First-principles data

Compound  Space group  Functional  Result
PuRbCs2O5  Immm, #71  r²SCAN+U  unsigned quadrupole coupling constant (QCC) of Rb 25.6 MHz; highest NQR transition frequency for Rb 12.9 MHz
Pd4ScLa2Sb3  P-4m2, #115  r2SCAN  DOS at the Fermi level (SOC included) 0.45 per eV per atom